ordered Mo₀.₅W₀.₅Te₂ (C2/m), ultrathin sheet, 1-layer-thick film by PBE0@PBE -> ionization energy 5.27 eV
Zn5SeTe4 (R3m), (11-20) surface, 6.4 Å film by r2SCAN -> ionization energy 5.55 eV
Al₄PAs₂Sb (R3m), (112̄0)-oriented surface, film 10.2 angstroms in thickness by PBE -> ionization energy 5.00 eV
GaSe, ultrathin sheet by LDA -> ionization energy 5.92 eV
ordered Hf₀.₅Zr₀.₅Se₂ (C2/m), ultrathin sheet, 2-layer slab by PBEsol -> ionization energy 5.59 eV
SbInSe₂Te, ultrathin sheet by PBEsol (remark: doubtful) -> ionization energy 4.73 eV
cotunnite-type BaH₂, (010)-oriented surface, film 4.1 angstroms in thickness by PBE0 -> ionization energy 5.12 eV
HgZnSeTe (P3m1), (112̄0)-oriented surface, film 4.3 angstroms in thickness by HSE06 -> ionization energy 6.11 eV
K₄IrO₄ (I4/m), (100)-oriented surface, film 11.7 angstroms in thickness by PW91 -> ionization energy 1.15 eV
Janus PtSSe (P3m1), ultrathin sheet, 1-layer-thick film by PBE+D3(BJ) (remark: doubtful) -> ionization energy 6.32 eV
HfZrO4 (I41/a), (110) surface, 7.1 Å film by LDA -> ionization energy 6.03 eV
TiO₂(B), (100)-oriented surface, film 11.7 angstroms in thickness by PBE -> ionization energy 7.51 eV; vs expt.: TiO2 (anatase, I41/amd): ionisation energy 7.3 eV (valence band maximum relative to vacuum)
CsCl-type RbBr (Pm3̄m), (110)-oriented surface, film 17.3 angstroms in thickness by PBE0@PBE -> ionization energy 6.51 eV
SiO₂, (110)-oriented film, ca. 12 Å thick, outermost oxygen exchanged for sulfur by PBE -> ionization energy 7.11 eV
rock-salt NaCl, (001)-oriented surface, film 5.6 angstroms in thickness by PBE -> ionization energy 6.83 eV; vs expt.: NaCl (Fm-3m): ionisation energy 8.54 eV (photoelectric threshold)
arsenopyrite (FeAsS), (001)-oriented surface, film 5.2 angstroms in thickness by PW91 (remark: doubtful) -> ionization energy 4.66 eV